Compound, Symmetry, Case, Theory, Average high-frequency dielectric constant, Isotropically averaged refractive index n(λ → ∞)
Ba2SrH3O3Br3, R3, "ε_[11-20] = +2%, uniaxial", r²SCAN+D3(BJ), 3.024, 1.739